Calculated properties

crystal & space group & case & functional & remark & result \\
\hline
Nb4W5 & C2/m & - & SOGGA11 & - & electronic density of states near the Fermi level (within about 0.2 eV) 0.512 states/eV per atom \\
Ti2Ga & Cmcm & +4.5% shear strain between [001] and [100] & mBEEF & doubtful: the average over energy may be far from the value at the Fermi level itself, and can even change the other way & electronic density of states near the Fermi level (within about 0.2 eV) 0.931 states/eV per atom \\
cubic SnNb₃ & - & - & LDA (VWN) & - & electronic density of states near the Fermi level (within about 0.2 eV) 1.535 states/eV per atom \\
AgRu₄MoNb₂ & P4/mmm, No. 123 & -3% equibiaxial strain in (001) & GGA-PBEsol & - & electronic density of states near the Fermi level (within about 0.2 eV) 0.909 states/eV per atom; mean in-plane stress σ_∥ (positive = tensile) -1.105 GPa \\